DFT-r2SCAN gives NaMnSb (space group P4/nmm, #129) a current spin polarization P (maximized over direction) of 0.0 %, a maximum altermagnetic spin splitting of 0.00 eV and an average altermagnetic spin splitting of 0.000 eV.